Simulation summary

With PBE, we obtain for AsLaO3 [P2_1/m] a volume per atom of 14.6 Å³/atom.
Calculations on CdPbTe2 [R-3m] with PBE yield an incompressibility of 43 GPa.
With WC, we obtain for the HgTe2Zn (11-20) surface [R3m] (film thickness 8.9 Å) (remark: doubtful: it includes the strain energy of another functional's geometry) a specific surface energy of 0.27 J m-2.
Calculations on an ultrathin sheet of PbO (lead monoxide) [Pmn2_1] (2-layer slab) with rev-vdW-DF2 yield an average nearest-neighbour interatomic distance of 2.246 Å, a vertical distance between the top and bottom atoms of 8.894 Å and an avg. interlayer spacing of 6.108 Å.